Within DFT-PBE, Al2NP in P3m1 (remark: doubtful: differences from other cells or methods may come from unequal k-meshes, smearings or other settings) is found to have an arithmetic mean of the Voigt and Reuss shear moduli of 56.12 GPa, a Young's modulus (Voigt–Reuss–Hill average) of 144.1 GPa, a single-crystal elastic constant C11 of 177.9 GPa, a single-crystal elastic constant C12 of 77.37 GPa, a single-crystal elastic constant C13 of 62.47 GPa and a single-crystal elastic constant C33 of 245.9 GPa.